DFT results

We ran GGA-PBEsol on MgZn$_{2}$CdO$_{4}$ (magnesium zinc cadmium oxide) in Pm, monoclinic and found that its longitudinal sound speed in the polycrystalline material is 5.599 km s⁻¹, its shear sound speed (polycrystalline) is 2.434 km s⁻¹ and its Debye temperature from elastic constants is 349.2 K.